DFT results

With DFT (PBEsol), we obtain for Au2CuAgIn8 (space group I4/mmm) a density of electronic states g(E) within roughly 0.4 eV on either side of the Fermi level of 0.332 states/eV per atom, a maximum zone-centre vibrational frequency of the computational cell of 165.5 cm⁻¹ and an E_mix (ref. AuCuIn4 and AuAgIn4, both P4/mmm) of 0.841 meV per atom.
With SG4, we obtain for Sr2IrPtGe6 (space group Amm2) a density of electronic states g(E) within roughly 0.4 eV on either side of the Fermi level of 0.309 states/eV per atom and an E_mix (ref. SrIrGe3 and SrPtGe3, both I4mm) of -5.792 meV per atom.
With PBEsol+SOC, we obtain for Ta2FeCoNi4 (space group Cmmm) a density of electronic states g(E) within roughly 0.4 eV on either side of the Fermi level of 0.867 states/eV per atom, a maximum atom-resolved spin moment of 1.618 μB and a max. abs. orbital moment on a single atom of 0.071 μB.
Calculations on La2Lu2PSbBi2 (space group P2/m) with DFT (PBEsol) yield a density of electronic states g(E) within roughly 0.4 eV on either side of the Fermi level of 0.236 states/eV per atom, a Voigt–Reuss–Hill shear modulus of 34.78 GPa, an E_Hill of 88.10 GPa, a maximum zone-centre vibrational frequency of the computational cell of 235.7 cm⁻¹, a Poisson's ratio from the Hill-averaged bulk and shear moduli of 0.267 and a longitudinal sound speed in the polycrystalline material of 3.594 km s⁻¹.
With BEEF-vdW, we obtain for Rh3AgGa2 (space group P4/mmm) a density of electronic states g(E) within roughly 0.4 eV on either side of the Fermi level of 0.524 states/eV per atom.
Calculations on ZrPdLi (space group Fmm2) with r2SCAN meta-GGA yield a density of electronic states g(E) within roughly 0.4 eV on either side of the Fermi level of 0.633 states/eV per atom and a maximum zone-centre vibrational frequency of the computational cell of 470.4 cm⁻¹.
Calculations on Y4Hf3ZrSb4 (space group C2/m) with DFT (PBEsol) yield a density of electronic states g(E) within roughly 0.4 eV on either side of the Fermi level of 0.904 states/eV per atom, a Voigt–Reuss–Hill shear modulus of 46.59 GPa, an E_Hill of 118.9 GPa, a maximum zone-centre vibrational frequency of the computational cell of 213.2 cm⁻¹, an E_mix (ref. YZrSb and YHfSb, both I4/mmm) of -0.142 meV per atom and a Poisson's ratio from the Hill-averaged bulk and shear moduli of 0.276.
With PBEsol+SOC, we obtain for Co9Ni2Ir (space group P-62m) a density of electronic states g(E) within roughly 0.4 eV on either side of the Fermi level of 1.095 states/eV per atom, a maximum atom-resolved spin moment of 1.664 μB and a max. abs. orbital moment on a single atom of 0.079 μB.
Calculations on Ti2SiGeTe2 (space group P-4m2) with vdW-DF3-opt2 (remark: doubtful: it relaxed to a cell whose proportions differ from the given one's by over 8%) yield a density of electronic states g(E) within roughly 0.4 eV on either side of the Fermi level of 0.351 states/eV per atom and an E_mix (ref. TiGeTe and TiSiTe, both P4/nmm) of 5.326 meV per atom.
Calculations on Ba4Au2CuAgAs4 (space group Imm2) with r²SCAN+rVV10 yield a density of electronic states g(E) within roughly 0.4 eV on either side of the Fermi level of 0.090 states/eV per atom.
Calculations on Mn3CoNi2 (space group P4/mmm) with r2SCAN meta-GGA yield a density of electronic states g(E) within roughly 0.4 eV on either side of the Fermi level of 0.313 states/eV per atom, a degree of spin polarisation around E_F of 39.76 %, a maximum zone-centre vibrational frequency of the computational cell of 301.9 cm⁻¹ and a maximum atom-resolved spin moment of 3.751 μB.
With AM05, we obtain for La5YAu4Zn2 (space group I4mm) a density of electronic states g(E) within roughly 0.4 eV on either side of the Fermi level of 0.904 states/eV per atom.
With optB88-vdW, we obtain for α-titanium (space group P63/mmc) a density of electronic states g(E) within roughly 0.4 eV on either side of the Fermi level of 1.355 states/eV per atom.
Calculations on BaZnGe (space group Cmcm) with DFT (PBEsol) yield a density of electronic states g(E) within roughly 0.4 eV on either side of the Fermi level of 0.405 states/eV per atom.
Calculations on Ba3Ca5Cd2 (space group P1) with r²SCAN+D3(BJ) yield a density of electronic states g(E) within roughly 0.4 eV on either side of the Fermi level of 1.067 states/eV per atom and an E_mix (ref. Ca4Cd and Ba4Cd, both I4/m) of 33.05 meV per atom.
Calculations on Sc3SiN (space group P4/mbm) with HSE06 hybrid DFT yield a density of electronic states g(E) within roughly 0.4 eV on either side of the Fermi level of 0.604 states/eV per atom.